Calculated properties

amorphous SiO2 on an amorphous InGaZnO4 substrate, Zn atom (bonded to 4 O at 1.92 to 2.08 Å; 4.5 Å from the defect's centre; 1.4 Å into the amorphous SiO2 from the interface) at an O vacancy with added N (charge +5; 2.1 Å into the amorphous InGaZnO4 from the interface) in a stack by HSE (remark: one small model of the interface; includes a wider rearrangement of the stack; an unsure alignment; atoms move off their sites; the passivant doesn't stay bonded at the defect) => ground-state intrinsic atomic orbital (IAO) charge on the zinc atom 1.55 e
amorphous Al2O3 on an amorphous In3GaZn2O8 substrate, Zn atom (bonded to 4 O at 1.91 to 2.05 Å; 1.7 Å from the defect's centre; 5.2 Å into the amorphous In3GaZn2O8 from the interface) at an O vacancy (charge +2; 5.2 Å into the amorphous In3GaZn2O8 from the interface) in a stack by HSE (remark: one small model of the interface; includes a wider rearrangement of the stack) => ground-state intrinsic atomic orbital (IAO) charge on the zinc atom 1.49 e